Computed values

Q: What does r2SCAN+rVV10 give for a single O₂ molecule on free-standing 1H-MoS₂ monolayer with a nearest top-bottom pair of S vacancies (remark: r2SCAN+rVV10 missed its lab check on the few such cases measured; one such state, which may not be the lowest)?
A: The reaction energy for dissociative chemisorption from the gas phase is -8.67 eV.

Task: estimate the rev-vdW-DF2 on r2SCAN+rVV10 geometries result for 1H-MoS₂ monolayer (free-standing) with one upper-face S replaced by O, plus one He atom (remark: r2SCAN+rVV10 missed its lab check on the few such cases measured; partly strain, at r2SCAN+rVV10's lattice constant).
Answer: saddle-point energy for passage through the sheet, referenced to the gas phase 5.52 eV and ΔE‡ for permeation from the upper-side physisorbed minimum 5.55 eV